compound & space group & system & theory & remark & result \\
\hline
MgTaRu$_{2}$ & No. 225 & - & LDA & - & N(E) within ~0.2 eV of E$_{F}$ 0.754 states/eV per atom; ⟨v$_{F}$⟩ 4.092 10⁵ m/s \\
WMoGe2Si2 & P4/mmm & (110) surface, 9.2 Å film & HSE06 & doubtful: it includes the strain energy of another functional's geometry & γ$_{surf}$ 2.31 J m⁻² \\